Computed values

| crystal | case | theory | remark | result |
|---|---|---|---|---|
| a Si dangling bond (backed by three O) near the interface of SiO2 on Si(111) | 4.8 Å into the amorphous SiO2 from interface 2 | HISS | one site in one model; the same calculation in HSE06 missed its lab check | ε(+1/0) − E_VBM, Si 0.15 eV |
| an O vacancy near the interface of HfO2/SiO2 on Si(001) | 3.5 Å into the amorphous HfO2 from interface 2, the first interface of SiO2 with HfO2, at a site bonded to 3 Hf | TASK | one site in one model; one charge is only metastable; the defect moves or rebonds away from this site; a nearby site is lower; a lower state of another sort isn't counted; a lower structure may be missing; the same calculation in HSE06 missed its lab check | ε(+2/+1) − E_VBM, Si 2.32 eV |
| interstitial H near the interface of Si4O5N2 on Si(001) | 0.9 Å into the Si from interface 2, bonded to 1 N at charge +1, bonded to 1 Si at charge -1 | HISS | one site in one model; a metastable level in HSE06; its depth differs with its charge; the same calculation in HSE06 missed its lab check | ε(0/-1) − E_VBM, Si 0.99 eV |
| Si_2O≡Si dangling bond near the Si(001)/HfO2 interface | in the silicon, 0.5 Å away from interface 1 with HfO2, top (001) face | r²SCAN | one site in one model; one charge is only metastable; the same calculation in HSE06 failed its lab check | ε(0/-1) − E_VBM, Si 0.78 eV |
| N vacancy with added 2 F near the interface of Si3N4 on Si(001) | located in Si, interface 1 at a distance of 0.1 Å | TASK | one site in one model; the same calculation in HSE06 missed its lab check | ε(+1/0) − E_VBM, Si 0.36 eV |